DFT results

Task: estimate the DFT-r2SCAN result for a Ga atom (bonded to 5 O; 3.98 Å from the defect) at interstitial H (charge -1; as H on metal; nearest metals In at 1.8 Å, In at 2.9 Å, Zn at 3.3 Å, In at 3.4 Å and Zn at 3.5 Å) in reduced-density amorphous InGaZnO4 (ρ = 5.24 g cm⁻³) (remark: not checked against measurements; a learned potential made the glass; usually not the lowest form at this charge; without the cell's charged background, about 0.2 eV higher per unit of positive charge; with the core hole its sign may differ).
Answer: Ga 1s binding energy shift in the initial-state approximation, relative to the Ga mean in the pristine film -0.30 eV and initial-state Ga 1s core-level binding energy shift relative to the same atom in the defect-free structure -0.01 eV

Task: estimate the DFT-HSE06 result for a C_{i} center in 4H-carborundum (4H polytype, charge +1, spin 1/2, about C1 symmetry, nucleus: C with 4 Si at 1.84 to 1.89 Å, 2.79 Å from the atom with the most spin).
Answer: ¹³C isotropic hyperfine parameter a_iso 21.4 MHz, dipolar ¹³C hyperfine coupling constant T (A∥ = a_iso + 2T) 3.72 MHz, net unpaired spin inside the atomic Voronoi polyhedron 0.036 electrons, atomic s spin population ρs (PAW sphere) 0.003 electrons and p contribution to the site's PAW-sphere spin magnetisation 0.018 electrons

Task: estimate the DFT-PBEsol result for chemical (antisite) disorder in diplatinum silicide (I4/mmm) (long-range order parameter S = 0.75, with 1 fully ordered and 0 fully disordered) (remark: even the perfect host changes shape in PBEsol, so it may not keep this structure; the lattice partly rebuilt itself on relaxing; a cell changed shape, which a film might not allow).
Answer: shortest Si–Si distance 2.35 Å, closest Si···Pt contact 2.27 Å and shortest Pt–Pt distance 2.53 Å

Q: What does ωB97M-V/C-PCM//B3LYP-D4 give for the aqueous oxidation of the Si-Si bond of SiH3-SiH3 (a cluster model of silicon) by H2O2 with HCl (3 extra explicit H2O, preassociated etchant at 1 mol/L, concerted oxidation) (remark: this method missed its lab check)?
A: The Gibbs energy change ΔG for forming the prereaction complex from the separated reactants at 25 °C is 38.9 kJ/mol, the Gibbs energy of the transition state relative to the separated reactants (2 Si-O bonds form, Si-Si breaks, O-O breaks and H transfer, 25 °C) is 140.9 kJ/mol and the G_rel of the product complex (25 °C, reference: infinitely separated reactants) is -484.5 kJ/mol.

Task: estimate the PBEsol + Boltzmann transport with a constant mean free path result for Ti2Be17 (R-3m) (structure optimized with r2SCAN) (remark: the same calculation in r2SCAN missed its lab check).
Answer: ordinary RH at 295 K (H ∥ a, low-field limit, negative if electron-like) 3.23 ×10⁻¹⁰ m³/C, ordinary part of the weak-field Hall coefficient at 295 K for H//c (RH < 0 if electron-like) 1.47 ×10⁻¹⁰ m³/C and orientation-averaged normal Hall coefficient at 295 K (low field, negative for n-type conduction) 2.64 ×10⁻¹⁰ m³/C

Q: What does ωB97X-D3(BJ) give for gaseous SiH3(CH2SiMe3)⁺ (doublet, cation of: (trimethylsilylmethyl)silane)?
A: The highest Hirshfeld spin population of any monatomic H ligand on the central Si atom is 0.07 and the Hirshfeld spin population on the trimethylsilylmethyl ligand is 0.83.

Task: estimate the harmonic transition-state theory on rev-vdW-DF2 result for the surface reaction Sc(CH3CH(CH2)CH3)I2(ads) + H(ads) → ScI2(ads) + CH3CH(CH3)CH3(ads) on Al/Sc-terminated Al3Sc(111) (remark: this method missed its lab check on barriers; the saddle is only one stage's, and another may be higher; DFT didn't follow the whole path).
Answer: common logarithm of the rate constant of the forward reaction in s⁻¹ per site, at 200 °C and unit coverages 5.0, common logarithm of the rate constant of the forward reaction in s⁻¹ per site, at 300 °C and unit coverages 6.5, common logarithm of the rate constant of the forward reaction in s⁻¹ per site, at 400 °C and unit coverages 7.5 and log10 of the reverse rate coefficient in s⁻¹ per surface site at 300 °C, for unit coverages of the reacting species 7.3

Task: estimate the r2SCAN+rVV10 result for one N2 molecule in 7 at.% F-doped silica glass (SiOF) modeled as Si36F8O68 (at the bottleneck of one simulation cell, within a ring of 8 Si and 8 O, centered 2.42 Å from the nearest atom of the unperturbed glass, shortest contact N···O 2.73 Å) (remark: not checked against measurements; the glass is a bond-switching model).
Answer: percolation barrier for permeation through the glass, measured from the free gas 0.28 eV, Ea for diffusion (highest transition state on the easiest route through the glass vs. the most stable site) 0.56 eV and ZPE-corrected minus uncorrected permeation barrier 0.04 eV

Task: estimate the r2SCAN + harmonic transition-state theory result for H_{i} diffusion in iridium (Fm-3m) (excl. tunneling effects) (remark: this method missed its lab check on activation energies).
Answer: log₁₀ D (D in m²/s) at 100 °C -12.5, log₁₀ D (D in m²/s) at 400 °C -9.9, log₁₀ D (D in m²/s) at 800 °C -8.8, effective activation energy of diffusivity, −kB d(ln D)/d(1/T), at 400 °C 0.41 eV and log₁₀ of the diffusivity prefactor in m²/s at 400 °C -6.8

Task: estimate the DFT-HSE06 result for Zr on W's site in free-standing monolayer 2H-WTe2 (remark: such sites, shapes and spins missed their lab check).
Answer: distance from Zr to the nearest Te atom, charge state q = +1 2.84 Å, atomic charge of Zr by Bader partitioning, total charge +1 1.62 e, distance from Zr to the nearest Te atom, charge state q = 0 2.82 Å, atomic charge of Zr by Bader partitioning, total charge 0 1.61 e, N_↑ − N_↓ (q = -1) 1 μB and distance from Zr to the nearest Te atom, charge state q = -1 2.80 Å

Q: What does PBEsol (partly with r2SCAN force constants) + T-matrix and Boltzmann transport give for a Sn_{As} center in zinc-blende indium monoarsenide (defect charge -1, carrier-phonon scattering not included) (remark: the same calculation in r2SCAN missed its lab check on dopants that give free carriers; the defect's scattering is probably a little low; the host's gap nearly or wholly closes in this functional)?
A: The threshold defect concentration (10% decrease in lattice thermal conductivity κ_lat, 300 K) is 1.5e+19 cm^-3 and the threshold defect concentration (50% decrease in lattice thermal conductivity κ_lat, 300 K) is 4.1e+20 cm^-3.

Task: estimate the DFT-r2SCAN result for a Ga dangling bond (backed by three As) with added Cl near the interface of Al2O3 on In0.5Ga0.5As(110) (lower In0.5Ga0.5As (110) face against Al2O3, interface 2, 0.8 Å into In0.5Ga0.5As) (remark: one site in one model; shallow levels aren't counted; a lower structure may be missing; the passivant also bonds to other atoms; includes a wider rearrangement of the stack).
Answer: thermodynamically stable charge state for all Fermi levels in the In0.5Ga0.5As gap 0.00 e

Task: estimate the DFT-r2SCAN result for the Σ53 (950)[001] symmetric tilt grain boundary in bcc Mo.
Answer: radius of the largest interstitial hole, to the nearest nucleus 2.09 Å

Task: estimate the HSE06-D3//r2SCAN+rVV10 result for MoCl5 adsorbed on α-quartz SiO2(0001) with 9.7 × 10¹⁴ geminal silanols per cm² (molecular adsorption, coverage 0.70 nm⁻²) (remark: the same calculation in r2SCAN+rVV10 missed its lab check).
Answer: adsorption energy, negative when adsorption is favourable -0.87 eV

Task: estimate the HISS result for a triply Ge-backbonded Ge dangling-bond defect with additional F close to where SiO2 meets the (001) face of germanium (0.7 Å deep in Ge, measured from interface 1) (remark: one site in one model; the site was built around H, so may be tight; a lower structure may be missing; not checked against measurements).
Answer: dissociation energy for release of a free F atom, defect charge q = 0 in both initial and final states 4.64 eV, binding energy relative to an isolated F atom with the Fermi level at the Ge valence band maximum (positive = bound) 4.64 eV, F binding energy with respect to the isolated atom, Fermi energy at the centre of the Ge band gap (positive if binding is favourable) 4.40 eV and E_bind (isolated F atom reference, EF = E_CBM(Ge), > 0 if bound) 3.94 eV

Task: estimate the DFT-PBEsol result for the band of the bend of OH bonded to two Hf (the lower in wavenumber of 2 such; one mode per cell) at the reacting site before the step O-H* + SiMe2(NMe2)2 → O-SiMe2(NMe2)* + HNMe2 on hydroxylated (-111) surface of monoclinic HfO2 with 2.3 terminal OH/nm² and 2.3 bridging OH/nm² (cell covering 1.3 square nanometres) (remark: not checked against measurements; rough, from few k-points).
Answer: total in-plane IR intensity per cell (both components added) 150 km/mol